SiSSe (C2/m), point defect As_S, x_As = 10% by GW (G₀W₀@r2SCAN) → calculated largest Eg near the Fermi energy 2.258 eV, calculated HOMO-LUMO energy gap ΔEHL 2.258 eV
magnesium lanthanum nickel arsenide MgLaNi2As2 (C2/m) by PBEsol+DMFT → maximum dynamically screened moment of a d shell in the paramagnetic state 0.076 μ_B, largest equal-time local magnetic moment of any d shell 0.940 μ_B
Mg-Y-Sn compound MgYSn2 (P4/mmm), neutral point defect Sn_Y, relative to the pure elements, supercell of 32 atoms by GGA-PBEsol → formation energy 2.34 eV
In3N2P (P3m1), neutral point defect v_P (site 1 of 2), periodic cell with 36 atoms by HSE → mean density of states in a window of roughly ±0.4 eV centred on EF 0.069 states/eV per atom
NbW2S4Te2 (Cm), two-dimensional (2D) nanosheet, 2-layer slab by rVV10 → work function 5.45 eV
La-Au-Cu compound LaAuCu2 (R3m), (11-20) surface plane, 8.6 Å thick layer by r²SCAN → mean density of states in a window of roughly ±0.2 eV centred on EF 0.580 states/eV per atom
Y3CBi (P4/mbm) by PET-OMAD-S (machine-learned potential) (remark: doubtful) → elastic modulus C44 47.80 GPa, Poisson's ratio νH in the Hill approximation 0.208, speed of sound (longitudinal, polycrystalline) 4.627 km/s, speed of sound (shear waves, polycrystal) 2.810 km/s, ΘD (elastic) 325.3 K
Au-Zn compound Au5Zn2 (C2/c), (001) surface plane, 11.0 Å thick layer by r²SCAN → γ_surf 0.90 J/m^2
platinum copper germanide Pt2Cu5Ge (Pbam) by HSE → mean density of states in a window of roughly ±0.4 eV centred on EF 0.254 states/eV per atom
Hf4C2SbAs (P-6m2), (11-20) surface plane, 5.1 Å thick layer by r2SCAN+D3(BJ)-ATM → work function 3.94 eV
cobalt silicide Co3Si (Cmcm), (001) surface plane, 10.9 Å thick layer by PBEsol+DMFT → maximum dynamically screened moment of a d shell in the paramagnetic state 1.520 μ_B, largest equal-time local magnetic moment of any d shell 1.832 μ_B, ratio of the quasiparticle effective mass to the band mass 2.714
Mo-Al compound MoAl12 (Im-3), point defect Ni_Al, x_Ni = 8.33% by vdW-DF → mean density of states in a window of roughly ±0.4 eV centred on EF 0.513 states/eV per atom